Computed values

Compound & Symmetry & System & Method & Result \\
\hline
Ir$_4$Ni$_4$Pd & I4/mmm & - & PET-OMat-S (machine-learned potential) & elastic Debye temperature 375.7 K \\
YZr$_4$O$_9$ & P1 & neutral Va$_{\mathrm{O}}$ defect (site 9 of 9), simulation box of 28 atoms & MVS & density of states within about 0.4 eV of the Fermi level 0.118 states/eV per atom \\
IrGe & Pnma & (100) surface plane, 13.9 Å thick film & HISS+SOC & work function 4.93 eV \\
La2PtAl3 & R-3m & Pb substituting for Al, 1 in 12 & TM & density of states within about 0.4 eV of the Fermi level 0.604 states/eV per atom \\
TiMoAl$_2$ & Imm2 & (010) surface plane, 8.4 Å thick film & r2SCAN+D3(BJ)-ATM & work function 4.34 eV \\
HfTiGe & I4/mmm & (001) surface, 14.7 Å film & GGA-PBEsol & density of states within about 0.2 eV of the Fermi level 0.910 states/eV per atom \\
CoPt$_2$Al$_4$ & R$\bar{3}$m & (0001) surface plane, 6.8 Å thick film & LDA & work function 4.57 eV \\
CaHSBr & P6$_3$mc & - & GGA-PBEsol & volume 24.5 Å³/atom \\